According to r²SCAN, amorphous hafnium aluminum strontium oxynitride (Al/(Hf+Al+Sr) = 0.17, Sr/(Hf+Al+Sr) = 0.05, N/(N+O) = 0.29) (remark: a learned potential made the glass) has a static relative permittivity of 20.9.
At the r2SCAN with HSE06's shift level, amorphous Hf₀.₉Y₀.₁O₁.₉₅ (remark: a learned potential made the glass) shows a theoretical Tauc-plot optical bandgap of 5.43 eV and a refractive index (633 nm) of 2.098.
At the r2SCAN with HSE06's shift level, amorphous Zr53La23Hf12Ti12 oxide (remark: a learned potential made the glass) shows a theoretical Tauc-plot optical bandgap of 4.63 eV and a refractive index (633 nm) of 2.146.
At the r²SCAN level, amorphous Hf₀.₇₂Mg₀.₂₃Sc₀.₀₅O₁.₇₄₅ (remark: a learned potential made the glass) shows a static relative permittivity of 18.0.
At the r²SCAN level, amorphous Al58Ta42 oxide (remark: a learned potential made the glass) shows a static relative permittivity of 12.0.
According to r2SCAN with HSE06's shift, amorphous aluminum zirconium oxynitride (Zr/(Al+Zr) = 0.21, N/(N+O) = 0.25) (remark: a learned potential made the glass) has a theoretical Tauc-plot optical bandgap of 4.24 eV and a refractive index (633 nm) of 1.952.
At the r²SCAN level, amorphous Ge₀.₁₁As₀.₄Te₀.₄₉ (remark: a learned potential made the glass) shows a static relative permittivity of 19.7.
According to r2SCAN+rVV10, amorphous In₀.₁Ge₀.₂₃As₀.₃₅Se₀.₃₂ (remark: a learned potential made the glass) has a density ρ of 4.969 g/cm^3, an elastic modulus (E) of 30.7 GPa, an average coordination number of 3.16, a mean bond length of 2.527 Å and a formation energy E_f of -0.120 eV/atom.
According to r2SCAN with HSE06's shift, amorphous Si65Al23B12 oxynitride with 65% N (remark: a learned potential made the glass) has a theoretical Tauc-plot optical bandgap of 4.96 eV and a refractive index (633 nm) of 1.875.
According to r2SCAN with HSE06's shift, amorphous La₀.₅₉Hf₀.₂₉Al₀.₁₂O₁.₆₄₅ (remark: a learned potential made the glass) has a theoretical Tauc-plot optical bandgap of 5.39 eV and a refractive index (633 nm) of 2.035.
According to r2SCAN+rVV10, amorphous Al₀.₅₅Hf₀.₁₈La₀.₁₆Ti₀.₁₁O₁.₆₄₅ (remark: a learned potential made the glass) has a density ρ of 5.228 g/cm^3, an elastic modulus (E) of 134 GPa, an average coordination number of the cations of 5.48, a mean bond length of 2.044 Å and a formation energy E_f of -3.44 eV/atom.
According to r2SCAN+rVV10, amorphous Si₀.₆₄N₀.₂₇O₀.₀₉ (2.570 g/cc) (remark: a learned potential made the glass) has an elastic modulus (E) of 149 GPa, an average coordination number of 3.52, a mean bond length of 2.008 Å, a formation energy E_f of -0.720 eV/atom and a p of -1.4 GPa.
At the r2SCAN with HSE06's shift level, amorphous In30Zn28Al22Mg20 oxide (remark: a learned potential made the glass) shows a refractive index (633 nm) of 1.913.
According to r2SCAN with HSE06's shift, amorphous Ti₀.₂₂Zr₀.₁₆Ta₀.₁₁Te₀.₅₁O₂.₀₅₅ (remark: a learned potential made the glass) has a theoretical Tauc-plot optical bandgap of 3.69 eV and a refractive index (633 nm) of 2.191.
According to r²SCAN, amorphous hafnium aluminum oxynitride (Al/(Hf+Al) = 0.07, N/(N+O) = 0.41) (remark: a learned potential made the glass) has a static relative permittivity of 23.3.
According to r2SCAN with HSE06's shift, amorphous Ge₀.₂₂As₀.₂₆Te₀.₅₂ (remark: a learned potential made the glass; this method failed a lab check: Tauc gap, between like materials) has a theoretical Tauc-plot optical bandgap of 0.661 eV.
At the r2SCAN with HSE06's shift level, amorphous silicon boron magnesium oxynitride (B/(Si+B+Mg) = 0.05, Mg/(Si+B+Mg) = 0.05, N/(N+O) = 0.74) (remark: a learned potential made the glass) shows a theoretical Tauc-plot optical bandgap of 4.55 eV and a refractive index (633 nm) of 1.926.
According to r2SCAN+rVV10, amorphous Zr₀.₅₄La₀.₄₆O₁.₇₇ (remark: a learned potential made the glass) has a density ρ of 5.823 g/cm^3, an elastic modulus (E) of 100 GPa, an average coordination number of the cations of 6.55, a mean bond length of 2.301 Å and a formation energy E_f of -3.72 eV/atom.
According to r2SCAN+rVV10, amorphous silicon yttrium oxynitride (Y/(Si+Y) = 0.21, N/(N+O) = 0.62) (remark: a learned potential made the glass) has a density ρ of 3.481 g/cm^3, an elastic modulus (E) of 163 GPa, an average coordination number of the cations of 4.44, a mean bond length of 1.901 Å and a formation energy E_f of -1.93 eV/atom.
According to r2SCAN with HSE06's shift, amorphous Ge₀.₂₃Te₀.₂₇Se₀.₅ (remark: a learned potential made the glass) has a refractive index (1550 nm) of 2.928.
According to r²SCAN, amorphous Sb₀.₄₈Se₀.₅₂ (remark: a learned potential made the glass) has a static relative permittivity of 28.3.
At the r2SCAN with HSE06's shift level, amorphous Ta₀.₈Y₀.₁₄Al₀.₀₆O₂.₃ (remark: a learned potential made the glass) shows a theoretical Tauc-plot optical bandgap of 4.71 eV and a refractive index (633 nm) of 2.075.
According to r²SCAN, amorphous aluminum hafnium oxynitride (Hf/(Al+Hf) = 0.23, N/(N+O) = 0.22) (remark: a learned potential made the glass) has a static relative permittivity of 11.2.
At the r2SCAN with HSE06's shift level, amorphous Ti73Ge21Hf6 oxide (remark: a learned potential made the glass) shows a theoretical Tauc-plot optical bandgap of 4.16 eV and a refractive index (633 nm) of 2.235.